We ran r²SCAN on ZnAl<sub>5</sub> (P6<sub>3</sub>/mmc) and found that its ρ is 3.53 g/cm³, its decomposition energy (negative if stable) is 11 meV atom⁻¹, its cohesion energy is 3.23 eV per atom and its density of states at the Fermi energy is 0.28 per eV per atom.
When NaScS2 (R-3m) is calculated with r2SCAN+rVV10, the ρ is 2.76 g/cm³, the decomposition energy (negative if stable) is -174 meV atom⁻¹ and the cohesion energy is 4.91 eV per atom.
We ran r²SCAN on TiN3 (P4/nmm) and found that its ρ is 3.01 g/cm³, its decomposition energy (negative if stable) is 150 meV atom⁻¹, its cohesion energy is 5.61 eV per atom and its density of states at the Fermi energy is 0.33 per eV per atom.
When YZr<sub>2</sub>Pt<sub>3</sub>Sb<sub>3</sub>Te (Cc) is calculated with r²SCAN, the ρ is 10.24 g/cm³ and the cohesion energy is 5.24 eV per atom.
We ran r2SCAN+rVV10 on MnGe3Te4 (R3m) and found that its ρ is 6.21 g/cm³ and its cohesion energy is 3.36 eV per atom.
We ran r²SCAN on Pt2Ga2O7 (P2/m) and found that its ρ is 8.77 g/cm³, its decomposition energy (negative if stable) is 10 meV atom⁻¹ and its cohesion energy is 4.64 eV per atom.
We ran r2SCAN+rVV10 on Zr3Al2SiC5 (P63mc) and found that its ρ is 5.21 g/cm³, its decomposition energy (negative if stable) is 164 meV atom⁻¹, its cohesion energy is 6.80 eV per atom and its density of states at the Fermi energy is 0.17 per eV per atom.
When SrGa2O4 (Pnma) is calculated with r²SCAN, the ρ is 6.26 g/cm³, the decomposition energy (negative if stable) is 95 meV atom⁻¹ and the cohesion energy is 5.02 eV per atom.
We ran r²SCAN on Nb5C4O (R-3m) and found that its ρ is 7.74 g/cm³, its decomposition energy (negative if stable) is 117 meV atom⁻¹, its cohesion energy is 7.43 eV per atom and its density of states at the Fermi energy is 0.47 per eV per atom.
When β-WB is calculated with r²SCAN, the ρ is 15.62 g/cm³, the decomposition energy (negative if stable) is 15 meV atom⁻¹, the cohesion energy is 7.44 eV per atom and the density of states at the Fermi energy is 0.38 per eV per atom. In the lab, it shows a density of 16 g/cm³ (β). In the lab, WB (tetragonal, I41/amd) shows a cohesive energy of 7.73 eV per atom (atomization energy from thermochemical data at 298 K).
We ran r²SCAN on Y<sub>3</sub>CCl (C2/m) and found that its ρ is 4.70 g/cm³, its decomposition energy (negative if stable) is 98 meV atom⁻¹, its cohesion energy is 5.22 eV per atom and its density of states at the Fermi energy is 0.44 per eV per atom.
We ran r2SCAN+rVV10 on MgAl<sub>2</sub>Se<sub>4</sub> (I-4) and found that its ρ is 3.72 g/cm³, its decomposition energy (negative if stable) is -20 meV atom⁻¹ and its cohesion energy is 4.03 eV per atom.